* ZrMgO3 in R3c: PBEsol (remark: doubtful) harmonic average of the effective mass of holes over crystal directions 3.148 m_e
* Pt2CrV in P4/mmm, superlattice with 4/4 periodicity: PBEsol net magnetization 0.19 μB/atom